DFT results

Compound  Functional  Result
B(CCC(F)(F)F)Cl2 at a process temperature of 100 °C  B3LYP-D3(BJ)  reaction energy on oxide -0.67 eV
BMeCl(OCH2CF3), 375 °C  B3LYP-D3(BJ)  reaction energy on oxide -0.57 eV
tris(methylthio)borane at 250 °C  PySCF (B3LYP, small basis)  reaction energy on oxide -0.50 eV; log10 of the selectivity for oxide 0.09
Si(OMe)(NMe2)3, 200 °C  PySCF (B3LYP, small basis)  reaction energy on oxide -0.75 eV; log10 of the selectivity for oxide 9.68; log10 of the slower surface's coated share -9.20
BCl3 at T = 200 °C  B3LYP-D3(BJ)  reaction energy on oxide -0.72 eV
Me2HSiNMe2 at 120 °C  Ours   (PBE-D3)  reaction energy on oxide -0.65 eV; log10 of the selectivity for oxide 9.08; log10 of the exposure that coats the hole, in Pa·s 3.30; log10 of the slower surface's coated share -8.59
GeF3(NMe2), 200 °C  Ours   (PBE-D3)  reaction energy on oxide -0.14 eV; log10 of the selectivity for oxide 0.50; log10 of the exposure that coats the hole, in Pa·s 1.99; log10 of the slower surface's coated share -0.14
BMe(CF3)(SMe), 300 °C  B3LYP-D3(BJ)  reaction energy on oxide -0.54 eV